[r²SCAN+rVV10 on rescaled r²SCAN geometries] TaN [P-62m, no. 189], bromine hopping between interstitial positions, host N pushed off its site and replaced by Br in the relaxed initial state (remark: not checked against measurements; the small cell strains the interstitial, raising its energy; the small cell strains the saddle, raising its energy; a lower path may have been missed): migration barrier for diffusion along [001] (without zero-point energy) = 3.76 eV, migration barrier for diffusion along [001] (with zero-point energy from r2SCAN) = 3.75 eV
[PBEsol on rescaled r²SCAN geometries] MoP [P-6m2], B migration by the interstitial mechanism (remark: not checked against measurements): migration barrier for diffusion along [001] (without zero-point energy) = 0.85 eV, migration barrier for diffusion along [001] (with zero-point energy from r2SCAN) = 0.82 eV
[PBEsol on rescaled r²SCAN geometries] Ta4N5 [I4/m, no. 87], carbon hopping between interstitial positions, along the migration path, C displaces a host N atom and occupies its site (remark: not checked against measurements): migration barrier for diffusion along [001] (without zero-point energy) = 2.92 eV, migration barrier for diffusion along [001] (with zero-point energy from r2SCAN) = 2.87 eV
[r²SCAN+rVV10 on rescaled r²SCAN geometries] VN [P-6m2, no. 187], chlorine hopping between interstitial positions, host N pushed off its site and replaced by Cl in the relaxed initial state (remark: not checked against measurements; the lowest interstitial has a host atom off its site, which may take a high barrier to reach; in the undisturbed crystal it would dissolve less, bind to vacancies much more strongly and perhaps move faster; the small cell strains the interstitial, raising its energy; the small cell strains the saddle, raising its energy; a lower path may have been missed): migration barrier for diffusion along [001] (without zero-point energy) = 5.12 eV, migration barrier for diffusion along [001] (with zero-point energy from r2SCAN) = 5.12 eV